DFT results

We ran r2SCAN+rVV10 on the band of the symmetric C-H stretch of CH3 bonded to Zn (one mode per cell) at the reacting site after the step Zn(CH3)2(g) + H* → ZnCH3* + CH4(g) (at a surface P atom; with one H on each dimer) on H-covered In0.5Ga0.5P(001)-2×2 (1.3 nm² cell) (remark: the product may have lower forms) and found that its harmonic wavenumber is 3018 cm⁻¹, its 0→1 transition wavenumber (Morse oscillator estimate) is 2890 cm⁻¹ and its harmonic freq. (deuterated, H → D) is 2163 cm⁻¹.